Simulation summary

crystal & space group & method & CIE L* & a* & colour coordinate b* & C* (CIELAB color) \\
\hline
RhPd4Pt4 & I4/mmm & DFT-r2SCAN & 89 & 1 & 4 & 4 \\